First-principles data

Hf3AuCu2 (P4/mmm) was studied in GGA-PBEsol, where its elastic constant C33 equals 160.3 GPa, its elastic constant C44 equals 47.37 GPa, its Drude plasma energy (mean over directions) equals 3.353 eV, its Drude plasma energy (in the basal plane) equals 3.613 eV, its Drude plasma energy (along c) equals 2.761 eV and its resistivity times mean free path, ρλ (mean over directions) equals 13.24 10⁻¹⁶ Ω m². Mo5As2P3 (P-6m2) was studied in GGA-PBEsol, where its elastic constant C33 equals 465.2 GPa, its elastic constant C44 equals 174.9 GPa, its Poisson's ratio (Hill average) equals 0.254, its longitudinal speed of sound in a polycrystal equals 7.001 km/s, its transverse speed of sound in a polycrystal equals 4.021 km/s and its elastic Debye temperature equals 541.9 K. Within GGA-PBEsol, CaIr2Al3 (P4/mmm) is found to have an elastic constant C33 of 170.5 GPa, an elastic constant C44 of 89.66 GPa, a Poisson's ratio (Hill average) of 0.228, a longitudinal speed of sound in a polycrystal of 5.244 km/s, a transverse speed of sound in a polycrystal of 3.114 km/s and an elastic Debye temperature of 405.6 K. Within GGA-PBEsol, HfV2C2 (R-3m) is found to have an elastic constant C33 of 425.3 GPa, an elastic constant C44 of 82.24 GPa, a Drude plasma energy (mean over directions) of 3.028 eV, a Drude plasma energy (in the basal plane) of 3.150 eV, a Drude plasma energy (along c) of 2.768 eV and a resistivity times mean free path, ρλ (mean over directions) of 19.02 10⁻¹⁶ Ω m². FrRbK2OI2 (I4mm) was studied in N12, where its elastic constant C33 equals 11.71 GPa, its elastic constant C44 equals 0.88 GPa and its Poisson's ratio (Hill average) equals 0.322. Within GGA-PBEsol, WRu5Al4 (P4/mmm) is found to have an elastic constant C33 of 349.3 GPa, an elastic constant C44 of 136.5 GPa, a Poisson's ratio (Hill average) of 0.294, a longitudinal speed of sound in a polycrystal of 6.261 km/s, a transverse speed of sound in a polycrystal of 3.381 km/s and an elastic Debye temperature of 472.3 K. BaCdCu2P2 (P-3m1) was studied in GGA-PBEsol, where its elastic constant C33 equals 101.8 GPa, its elastic constant C44 equals 29.94 GPa, its Poisson's ratio (Hill average) equals 0.324, its longitudinal speed of sound in a polycrystal equals 4.441 km/s, its transverse speed of sound in a polycrystal equals 2.267 km/s and its elastic Debye temperature equals 285.1 K. ZrNb2Se4Te2 (P3m1) was studied in rVV10, where its elastic constant C33 equals 49.53 GPa, its elastic constant C44 equals 15.09 GPa and its Poisson's ratio (Hill average) equals 0.244.